We ran HSE06 (partly with r2SCAN force constants) + T-matrix and Boltzmann transport on an arsenic interstitial defect (As_i) in MgO (q = -1, no scattering by free electrons or holes) (remark: the same calculation in r2SCAN missed its lab check on dopants that give free carriers; the defect's scattering is probably a little low) and found that its defect concentration at which κ_latt(300 K) is 10% below its defect-free value is 8.7e+18 cm^-3 and its defect concentration at which κ_latt(300 K) is 50% below its defect-free value is 1.1e+20 cm^-3. We ran r2SCAN + T-matrix and Boltzmann transport on Na on Ga's site in beta-Ga2O3 [C2/m] (octahedral Ga site, neutral, averaged over directions) (remark: this method missed its lab check; rough, as an atom is too loosely held to be harmonic) and found that its defect concentration at which κ_latt(300 K) is 10% below its defect-free value is 7.8e+18 cm^-3 and its defect concentration at which κ_latt(300 K) is 50% below its defect-free value is 1.4e+20 cm^-3. When sodium replacing boron (Na_B) in zinc-blende BP (charge state +1, 1 unpaired electron, off-center Na, free-carrier scattering neglected) is calculated with r2SCAN + T-matrix and Boltzmann transport (remark: this method missed its lab check on dopants that give free carriers; leaves out scattering by the defect's spin or reorientation; rough, as its spin state depends on the k-points; rough, as an atom is too loosely held to be harmonic; its structure depends on the supercell's size), the defect concentration at which κ_latt(300 K) is 10% below its defect-free value is 1.3e+18 cm^-3 and the defect concentration at which κ_latt(300 K) is 50% below its defect-free value is 2.6e+19 cm^-3. When interstitial Fe in wurtzite AlN [P63mc] (charge +3, 1 unpaired electron, no free-carrier scattering, averaged over directions) is calculated with PBEsol (partly with r2SCAN force constants) + T-matrix and Boltzmann transport (remark: the same calculation in r2SCAN missed its lab check on dopants that give free carriers; the defect's scattering is probably a little low; leaves out scattering by the defect's spin or reorientation), the defect concentration at which κ_latt(300 K) is 10% below its defect-free value is 5.6e+18 cm^-3 and the defect concentration at which κ_latt(300 K) is 50% below its defect-free value is 7.1e+19 cm^-3.